Formula, Space group, Theory, Remark, Intrinsic Seebeck coefficient at 300 K [μV/K], Intrinsic Seebeck coefficient at 600 K [μV/K], Intrinsic Seebeck coefficient at 900 K [μV/K]
CrB-type strontium monosilicide, Cmcm, r²SCAN + SOC, "The undoped crystal's own electrons and holes change the coefficient by 10 μV/K or more up to 10²¹ per cm³ at 300 K, up to 10²¹ at 600 K and up to 10²¹ at 900 K, and the second set's often at heavier doping and lower temperature too. Those values, of which some even have their sign reversed, hang on the overlap, and on giving electrons and holes the same relaxation time. r2SCAN can close a real gap", 1, -2, -9